{"compound": "W2MoS3Se3", "system": "sheet, +3.6% uniaxial strain in its plane, at right angles to a shortest lattice vector", "method": "BLYP", "remark": "doubtful", "ionization potential [eV]": 5.11}
{"compound": "InGaSSe", "system": "atomically thin sheet", "method": "DFT-PBEsol", "ionization potential [eV]": 5.84}
{"compound": "BN", "system": "atomically thin sheet", "method": "DFT (LDA)", "ionization potential [eV]": 6.08}
{"compound": "ordered W0.5Mo0.5Te2", "system": "atomically thin sheet", "method": "DFT-PBEsol", "ionization potential [eV]": 4.84}
{"compound": "BiSbSeTe2", "system": "atomically thin sheet, +4% in-plane biaxial strain", "method": "DFT-PBE", "remark": "doubtful", "ionization potential [eV]": 5.49}
{"compound": "Sn2STe", "system": "sheet", "method": "DFT-PBE", "ionization potential [eV]": 4.10}
{"compound": "Sb2SeTe2", "system": "sheet", "method": "r²SCAN+D3(BJ)", "remark": "doubtful", "ionization potential [eV]": 5.11}
{"compound": "SbVC2", "system": "atomically thin sheet, -1.2% in-plane biaxial strain", "method": "DFT-r2SCAN", "remark": "doubtful", "ionization potential [eV]": 6.11}